DFT results

1. LaWB$_{4}$ [No. 55]: r²SCAN m$_{e}$*[010] 0.43 m₀, electron mass parallel to the a-axis 0.56 m₀, electron effective mass along c 0.64 m₀